DFT results

compound	symmetry	functional	result
NbVNi2	P4/mmm	r²SCAN	plasma frequency 5.91 eV; rms Fermi velocity 4.27 ×10⁵ m/s; resistivity times mean free path 6.77 ×10⁻¹⁶ Ω m²; lowest plasma frequency 5.85 eV; highest plasma frequency 6.01 eV; resistivity times mean free path along best axis 6.59 ×10⁻¹⁶ Ω m²
V6O7F5	P1	r2SCAN+U	other spins edge below the valence band top 2.13 eV; other spins edge above the conduction band bottom 1.33 eV
TlPtIO6	P312	r²SCAN	nearest neighbours (I–O) 1.92 Å; nearest neighbours (Pt–O) 2.01 Å; nearest neighbours (Tl–O) 2.82 Å
Nd2MoTe4O14	P-1	r²SCAN	field gradient Vzz (Mo) 2.94 ×10²¹ V/m²; field gradient's asymmetry (Mo) 0.54; quadrupole coupling size (Mo) 1.56 MHz; highest NQR line (Mo) 0.445 MHz